Computed values

* amorphous WO3 with 4.1 × 10¹⁴ OH/cm² (model of W native oxide), reaction O-H* + Ru(EtCp)2 → O-Ru(EtCp)* + EtCpH (Ru(EtCp)2 = bis(ethylcyclopentadienyl)ruthenium), simulation cell cross-section 1.46 nm²: optB88-vdW//r2SCAN+rVV10 (remark: r2SCAN+rVV10 missed its lab check on barriers; a lower path may exist; one patch of a glass that a learned potential made) activation barrier from the adsorbed state 0.96 eV, apparent barrier (transition state vs. separated reactants) -0.39 eV
* glassy GeO2, reaction Ge-O + H2O → Ge-OH + H-O of one molecule with one Ge-O bond, avg. over 3 typical bond sites: rev-vdW-DF2 on r2SCAN+rVV10 geometries (remark: barely checked against measurements; a learned potential made the glass; probably about 0.2 eV too low, to judge by coupled cluster on molecules; at some sites the attacked bond doesn't fully break; at some sites it includes the molecule's move from another atom, where it may react more easily) energy barrier relative to the most stable pre-reaction complex at the bond 1.33 eV
* hydroxyl-terminated α-Al2O3(0001), 15.3 bridging OH per nm², reaction O-H* + Ta(NMe2)5 → O-Ta(NMe2)4* + HNMe2 (first ligand exchange), periodic surface cell, 1.37 nm²: RPBE//r2SCAN+rVV10 (remark: r2SCAN+rVV10 missed its lab check on barriers) activation energy from the adsorbed state 2.57 eV, apparent activation energy (TS relative to the separated reactants) 3.13 eV, reverse barrier from the adsorbed products 0.27 eV
* otherwise H-passivated Si(111) surface, reaction SiH3Cl(g) → SiH2Cl* + H* (dissociative adsorption) at two neighbouring top atoms (bare Si and bare Si), periodic surface cell, 1.15 nm²: RPBE//r2SCAN+rVV10 (remark: r2SCAN+rVV10 missed its lab check on barriers) activation energy from the adsorbed state 0.00 eV, apparent activation energy (TS relative to the separated reactants) 0.15 eV, reverse barrier height E_b,rev 2.13 eV, overall energy barrier (largest rise from any state to a later one) 0.15 eV
* a-Si2N2O surface with 1.7 NH2 nm⁻², 3.4 OH nm⁻² and 3.4 NH nm⁻², reaction Mo(CO)6 → Mo(CO)5* + CO, simulation cell cross-section 1.18 nm²: HSE06-D3(BJ)//r2SCAN+rVV10 (remark: r2SCAN+rVV10 missed its lab check on barriers; its edge-sharing tetrahedra may be unusually reactive; one patch of a glass that a learned potential made; the slab has a lower form) activation barrier from the adsorbed state 1.22 eV, apparent barrier (transition state vs. separated reactants) 0.52 eV
* amorphous TiO2, reaction Ti-O + H2 → Ti-H + H-O of one molecule with one Ti-O bond, at one 1.87 Å bond picked for a low transition state, with the attacked Ti bonded to 5 O, and the leaving O to 3 Ti at angles of 101° and 124° to the bond: PBE0-D3(BJ) on r2SCAN+rVV10 geometries (remark: barely checked against measurements; a learned potential made the glass; other bonds change too; probably about 0.2 eV too low, to judge by coupled cluster on molecules; the search is unsure in glasses with a metal; reducing the cations instead may be far more favourable; includes the molecule's move from another atom, where it may react more easily; the attacked bond doesn't fully break) energy barrier relative to the most stable pre-reaction complex at the bond 0.48 eV
* β-Si3N4(0001), surface coverage 6.0 NH2 nm⁻² and 6.0 NH nm⁻², reaction N-SiH(NMe2)2* + NH3 → N-SiH(NH2)(NMe2)* + HNMe2 (co-reactant's ligand exchange; following N-H* + SiH(NMe2)3 → N-SiH(NMe2)2* + HNMe2; the grafted Si is bonded to one NH of the surface), periodic surface cell, 1.50 nm²: ωB97M-V//r2SCAN+rVV10 (remark: r2SCAN+rVV10 missed its lab check on barriers) activation energy from the adsorbed state 1.82 eV, apparent activation energy (TS relative to the separated reactants) 1.44 eV, reverse barrier from the adsorbed products 1.62 eV
* a-SiO2 surface at a coverage of 4.1 Si-CH3 nm⁻², etch step (*O)3Si(CH3) + H2O(g) → (*O)2Si(CH3)(OH) + *OH (H2O breaking the Si-O back bond), initial coordination shell of the reacting Si: 3 O at 1.61, 1.64 and 1.66 Å plus 1 C at 1.84 Å, scissile bond 1.66 Å, supercell area 1.45 nm²: rev-vdW-DF2//r2SCAN+rVV10 (remark: r2SCAN+rVV10 missed its lab check on barriers; may include the release of crowding strain; one patch of a glass that a learned potential made; one site of one small amorphous model) activation energy from the adsorbed state 1.49 eV, E(TS) − E(separated reactants) 1.09 eV, back-reaction barrier 2.16 eV
* otherwise H-covered Si(001)-2×1, reaction SiCl3* + H* → SiCl2* + HCl(g) (elimination from an adsorbed fragment; the group's Cl leaves with the other site's H, and its Si atom bonds to that site) at the two atoms of one dimer (Ge-SiCl3 and Ge-H), 2.36 nm² cell: rev-vdW-DF2//r2SCAN+rVV10 (remark: not checked against measurements) forward reaction barrier, E_a,fwd 2.54 eV, reverse barrier from the adsorbed products 0.79 eV
* α-AlF3(01-12) with an added AlF3 monomer, ligand transfer F* + Sn(acac)2 → acac* + SnF(acac), which hands acac to the added Al atom (originally bonded to 5 F), 1.92 nm^2 surface supercell: r2SCAN+rVV10 (remark: this method missed its lab check on barriers; a barrierless path may exist; a lower path may exist) activation energy from the adsorbed state 0.14 eV, energy of the transition state relative to the isolated reactants -0.56 eV, reverse barrier from the adsorbed products 1.54 eV
* 1 ML H(fcc)/Ru(0001), reaction SiMe3(NMe2) → C5H14NSi* + H* (by C-H scission; SiMe3(NMe2) = (dimethylamino)trimethylsilane), simulation cell cross-section 1.01 nm²: optB88-vdW//r2SCAN+rVV10 (remark: r2SCAN+rVV10 missed its lab check on barriers; a structure isn't fully relaxed; the saddle may be that of another motion) activation barrier from the adsorbed state 1.41 eV, apparent barrier (transition state vs. separated reactants) 0.64 eV
* TiN(111), with a full layer of F in the places of the next N, reaction F* + aniline → NHPh* + HF, 0.93 nm² cell: RPBE//r2SCAN+rVV10 (remark: r2SCAN+rVV10 missed its lab check on barriers) activation barrier from the adsorbed state 2.59 eV, apparent barrier (transition state vs. separated reactants) 2.93 eV